Computed values

At the HISS + one-dimensional multiphonon theory with HSE06 coupling level, Ti on Hf's site in monoclinic HfO2 (P21/c) (net spin 1 μB at charge +1 and 0 μB at charge 0) (remark: the host also self-traps holes; from an extrapolated curve; near or past the s-wave limit, so it only shows fast capture; such values missed their lab check badly, and real capture can be far faster) shows a direct nonradiative multiphonon hole capture cross section at room temperature, initial charge state 0 of 1.2e-14 cm².